protolytic elimination of HCl from MoCl$_4$ + PH$_3$ to form Mo(PH$_2$)Cl$_3$ in the gas phase / ωB97X-D3(BJ) / length of the newly formed Mo–P bond in the first product 2.39 angstrom / MBO(Mo–P) for the new bond in the first product 1.18 / first product's Hirshfeld charge on molybdenum 0.54 e / length of the newly formed H–Cl bond in the second product 1.28 angstrom / Mayer bond order of the new H-Cl bond in the second product 0.99